First-principles data

| Compound | Case | Functional | Remark | log10 of the uptake selectivity for Pt(111) over HfO2 (ratio of rates) at 150 °C | log10 of the uptake selectivity for Pt(111) over HfO2 (ratio of rates) at 250 °C | log10 of the uptake selectivity for Pt(111) over HfO2 (ratio of rates) at 350 °C |
|---|---|---|---|---|---|---|
| clean Pt(111) vs. amorphous HfO2 with 6.7 OH/nm² | initial uptake of tetrakis(dimethylamido)hafnium after the inhibitor butanethiol (100 Pa; a layer with a one-molecule gap in each cell wherever it stays), under 10 Pa of precursor | transition-state theory on optB88-vdW//r²SCAN+rVV10 (no better than guessing on published processes) | r2SCAN+rVV10 missed its lab check on sticking probabilities; first steps on ideal surfaces, not a film's selectivity; one patch of a glass that a learned potential made; this approach missed its lab check on selectivity; uptake on HfO2 is rough; uptake on Pt(111) is rough | -18.8 | -17.1 | -15.5 |